{"compound": "Ca2CuFeO3S", "space_group": "P4/nmm", "method": "DFT-HSE06", "calculated direct band gap [eV]": 2.55}
{"compound": "DyMnGa", "space_group": "P-62m", "method": "DFT-r2SCAN", "total mag. moment w/o 4f contribution [μB per formula unit]": 0.00}
{"compound": "ordered ZnI0.5Br1.5", "space_group": "Pmm2, no. 25", "method": "r²SCAN+rVV10", "in-plane electron effective mass [mₑ]": 0.29, "electron effective mass for density of states calculations [mₑ]": 0.29, "conduction band effective density of states N_c at room temperature [cm^-3]": 4e+18, "energy offset of the second conduction band from the first [eV]": 1.20, "effective hole mass [mₑ]": 0.90, "intralayer hole effective mass [mₑ]": 0.60}
{"compound": "Sc2Ni2Bi", "space_group": "P4/mbm", "method": "DFT-r2SCAN", "formation energy [eV per atom]": -0.49}
{"compound": "C2H6O6Sr", "space_group": "P2_12_12_1, no. 19", "method": "r²SCAN+rVV10", "energy above the ground-state hull [meV per atom]": 79, "cohesive energy E_c [eV per atom]": 4.63, "calculated density [g/cc]": 2.34}
{"compound": "Sc2Co3Pt", "space_group": "P6_3/mmc, no. 194", "method": "DFT-r2SCAN", "ω_p [eV]": 3.14, "Fermi velocity v_F (rms) [×10⁵ m/s]": 3.36, "resistivity–mean free path product (ρλ) [×10⁻¹⁶ Ω m²]": 18.4, "minimum plasma frequency [eV]": 3.06, "plasma frequency along the direction where it is highest [eV]": 3.28, "ρλ product along the best axis [×10⁻¹⁶ Ω m²]": 15.2}
{"compound": "C12H8N2O4S", "space_group": "C2/c", "method": "r²SCAN+rVV10", "V_zz(N) [×10²¹ V/m²]": -2.40, "asymmetry parameter of the electric field gradient at N": 0.24, "magnitude of the N quadrupole coupling constant [MHz]": 1.18, "highest ν_NQR(N) [MHz]": 0.960, "V_zz(S) [×10²¹ V/m²]": -21.9, "asymmetry parameter of the electric field gradient at S": 0.85}
{"compound": "Sm8CrTe13Cl", "space_group": "Cmc2_1, no. 36", "method": "r²SCAN+rVV10", "mean Bader atomic volume of samarium [Å^3]": 19.5, "mean Bader atomic volume of chromium [Å^3]": 12.3, "mean Bader atomic volume of tellurium [Å^3]": 37.3, "mean Bader atomic volume of chlorine [Å^3]": 23.6}
{"compound": "K2NaNpCl6", "space_group": "P21/c", "method": "r²SCAN+U", "nearest-neighbour Np–Cl distance [Å]": 2.75, "nearest-neighbour Na–Cl distance [Å]": 2.79, "nearest-neighbour K–Cl distance [Å]": 3.13}
{"compound": "Y4CoPd3", "space_group": "Pmm2, no. 25", "method": "DFT-r2SCAN", "average Y Bader charge [e]": 1.58, "average Co Bader charge [e]": -1.43, "average Pd Bader charge [e]": -1.64}
{"compound": "CsK2TlBr6", "space_group": "R3", "method": "r²SCAN+rVV10", "Cs 5p orbital occupancy per atom": 6.0, "normalized first moment of the occupied Cs 5p projected density of states about the VBM [eV]": -6.43, "K 3p orbital occupancy per atom": 6.0, "normalized first moment of the occupied K 3p projected density of states about the VBM [eV]": -11.62, "Tl 6s orbital occupancy per atom": 1.1, "normalized first moment of the occupied Tl 6s projected density of states about the VBM [eV]": -5.02}
{"compound": "La6Ag3N", "space_group": "P2_1/c, no. 14", "method": "DFT-r2SCAN", "La-5d N(E_F) per eV per La atom": 1.07, "La-4f N(E_F) per eV per La atom": 0.093, "Ag-4d N(E_F) per eV per Ag atom": 0.051, "N-2p N(E_F) per eV per N atom": 0.076}
{"compound": "URuH6", "space_group": "R-3m", "method": "DFT-r2SCAN", "energy above the ground-state hull [meV per atom]": 2, "cohesive energy E_c [eV per atom]": 3.50, "calculated density [g/cc]": 8.90, "ΔH_f (incl. SOC) [eV per atom]": -0.280}
{"compound": "LiMg3Rh2", "space_group": "P-3m1", "method": "DFT-r2SCAN", "optical dielectric constant (real part, 633 nm)": -9.7, "ε″(633 nm)": 14}
{"compound": "Hf2ZrPd4As4", "space_group": "Pm, no. 6", "method": "DFT-r2SCAN", "Fermi-level density of states [per eV per atom]": 0.089}
{"compound": "Sr2CuNpO6", "space_group": "C2/m, no. 12", "method": "DFT-HSE06", "calculated energy gap [eV]": 3.01}